Computed values

GeSi5C5Sn (space group #25) by r²SCAN -> lattice constant a 3.236 Å, lattice constant b 3.246 Å, lattice constant c 14.37 Å, density 4.312 g/cm³, mean distance to the nearest neighbour 1.966 Å
InCuNi2 (space group #123) by r²SCAN -> reflectance at 589 nm 55.04 %, refractive index at 589 nm 2.208, extinction coefficient at 589 nm 3.058, refractive index at 193 nm 1.391, extinction coefficient at 193 nm 1.975
HgLiRbSe2 (space group #119) by SevenNet-0 (machine-learned potential) -> bulk modulus 18 GPa
C3H5N9 (space group P-1), +3% biaxial strain in the (001) plane by GW (G₀W₀@HSE06) -> calculated band gap 6.83 eV
In3Al2As2Sb3 (space group Cm) by HSE06 -> lattice constant a 14.55 Å, lattice constant b 4.385 Å, lattice constant c 10.77 Å, density 5.081 g/cm³, mean distance to the nearest neighbour 2.607 Å, β of the conventional cell 119.6 °
CoMgO2 (space group #123) by rev-vdW-DF2 (remark: not the ground state) -> density of states within about 0.4 eV of the Fermi level 0.799 states/eV per atom, spin polarisation near the Fermi level -58.25 %, largest spin moment on one atom 1.981 μB
HgScMg2 (space group #139) by v2-sregTM -> density of states within about 0.2 eV of the Fermi level 0.410 states/eV per atom
FeSr2AsO6 (space group #87), spins ferromagnetic by PBEsol+SOC (remark: doubtful: the gap is so narrow that the bands may be inverted) -> hole mass (harmonic mean over directions) 0.930 m_e
HgAlBSnO6 (space group #146) by HSE06+BSE -> refractive index at 589 nm with excitons 2.080
ordered Mg0.5Cd0.5Se (space group #122) by SOGGA -> energy of formation -0.82 eV/atom
HfZrSe2Te2 (space group P-3m1), +1% biaxial strain in the (0001) plane by HSE06+D3(BJ) -> calculated band gap 0.34 eV
Pb4STe3 (space group P4/mmm) by r²SCAN -> calculated band gap 0.47 eV